First-principles data

| crystal | space group | case | theory | remark | result |
|---|---|---|---|---|---|
| B2 ScPt | Pm-3m | r2SCAN structure | r2SCAN meta-GGA | the lattice has imaginary phonons at 295 K in one or more functionals | ρ₀λ product (constant mean free path approximation) 7.51 ×10⁻¹⁶ Ω m² |
| Nb at the Σ3 (112)[1-10] symmetric tilt grain boundary in bcc Mo | - | one solute atom per 0.73 nm² | r2SCAN meta-GGA | not checked against measurements | surface segregation energy from a substitutional site in bulk Mo, solute at its most stable site on either fracture surface (negative if bound) -0.11 eV |
| InGaZnO4 (amorphous, bare surface) | - | surface Zn atom (bonded to 3 O, and to F of the adsorbate; 1.7 Å below the adsorbate-free surface's top heavy atom) beside intact adsorbed SiF4, surface concentration Γ = 0.86 nm⁻² | PBEsol ΔSCF on r2SCAN+rVV10 geometries | its lab check passed, but had no case like this; one small patch, and a learned potential made the glass; its calibration, in a metal, may not carry over | Zn 2p3/2 binding energy (referenced to the vacuum level of the adsorbate-free surface, calibrated to one measured line) 1027.79 eV |
| AlClI adsorbed on the Al/Sc termination of Al3Sc(111) | - | - | optB88-vdW//rev-vdW-DF2 | the same calculation in rev-vdW-DF2 missed its lab check | E_f (vs. Al(s), HCl(g), HI(g), H2(g)) -3.53 eV |
| MgIn3 | No. 221 | - | DFT (PBEsol) | not checked against measurements | total Fermi surface area, summed over both spins 32.8 Å⁻²; ⟨v_F⟩ 14.5 ×10⁵ m/s; g(E_F), electronic density of states per atom at the Fermi level 0.352 states/(eV atom) |
| Zn/Si co-substituted wurtzite GaN with cation-site fractions of 25% Zn and 25% Si | - | fully relaxed, single Ga24Zn12Si12N48 SQS | DFT (PBEsol) | not checked against measurements | longitudinal sound velocity v_33^D 8.37 km s⁻¹ |
| Ru(C2H5) adsorbed on Ru(0001) | - | - | rev-vdW-DF2 | this method missed its lab check | formation energy E_f with respect to solid ruthenium and gaseous CH4 and H2 2.01 eV |
| gas-phase dissociative electron attachment e⁻ + SiH2Me → SiHMe + H⁻ | - | - | CCSD(T)//ωB97X-D3(BJ) | not checked against measurements | reaction threshold energy from thermochemistry at 0 K 2.14 eV |